DFT results

Within PW91, BaNi2V2O8 (R-3) is found to have a mean electron effective mass of 4.66 m_e.